Calculated properties

- Ca4GeTe5 (I4): AM05 (remark: doubtful) CBM effective mass 0.39 m_0
- hcp Ti, +4.5% shear deformation between [11-20] and [1-100]: GFN1-xTB (tight binding) energy difference ΔE with respect to the unstrained lattice 7.182 meV atom⁻¹, shear stress 2.781 GPa
- Ti2HfTe6 (P-31m): r²SCAN+D3(BJ) unit-cell edge length a 6.669 angstrom, c-axis lattice parameter 6.608 angstrom, calculated density 6.783 g cm⁻³, mean NN distance 2.788 angstrom, minimum first-shell coordination distance d_min of Hf 2.848 angstrom, largest Hf–ligand distance in the first coordination shell 2.848 angstrom
- ScLaYAg (P4mm): PET-OMat-S (machine-learned potential) lowest q = 0 optical phonon frequency ν_opt (minus sign if imaginary) 72.56 cm⁻¹
- Mg3Be3Se4Te2 (P3m1): PBEsol single-crystal elastic constant C13 32.33 GPa, single-crystal elastic constant C33 115.6 GPa, single-crystal elastic constant C44 15.81 GPa, Voigt-Reuss-Hill Poisson ratio ν_VRH 0.319, longitudinal acoustic velocity (polycrystalline average) 4.523 km s⁻¹, S-wave velocity of the polycrystalline material 2.331 km s⁻¹
- VZnF6 (P312): MACE-MPA-0 (machine-learned potential) (remark: without LO-TO splitting) highest-frequency Γ mode without LO–TO splitting 605 cm⁻¹
- Zn3PbS2Te2 (R3m): vdW-DF-cx volume per atom 26.3 Å^3/atom
- AlGa2N2P (Imm2), +2.4% biaxial strain in (001), no Poisson relaxation: r²SCAN0 calculated direct gap Eg,dir 2.054 eV
- AgCuAl3 (I4mm): PBEsol volume per atom 15.0 Å^3/atom
- WNiF6 (R-3): r2SCAN unit-cell edge length a 5.008 angstrom, c-axis lattice parameter 14.00 angstrom, calculated density 5.839 g cm⁻³, mean NN distance 1.968 angstrom
- Ag2MgSiS4 (P-42m): r2SCAN elastic Debye temperature θD 267.3 K
- In3BiTa4O16 (P1): PBEsol low-frequency dielectric constant 28.3
- CaPtSiN (P4/nmm): PET-OMAD-S (machine-learned potential) single-crystal elastic constant C44 63.78 GPa, Voigt-Reuss-Hill Poisson ratio ν_VRH 0.295, longitudinal acoustic velocity (polycrystalline average) 5.316 km s⁻¹, S-wave velocity of the polycrystalline material 2.866 km s⁻¹, elastic Debye temperature θD 380.0 K
- Ga6InAs5Sb2 (Imm2), external pressure of 1.5 GPa: PET-OMat-S (machine-learned potential) (remark: without LO-TO splitting) highest-frequency Γ mode without LO–TO splitting 257 cm⁻¹
- InSc2YN4 (I-4m2): PBEsol single-crystal elastic constant C13 113.9 GPa, single-crystal elastic constant C33 344.0 GPa, single-crystal elastic constant C44 134.9 GPa, Voigt-Reuss-Hill Poisson ratio ν_VRH 0.227, longitudinal acoustic velocity (polycrystalline average) 7.782 km s⁻¹, S-wave velocity of the polycrystalline material 4.626 km s⁻¹
- SnTiO4 (I-4m2): LDA volume per atom 12.3 Å^3/atom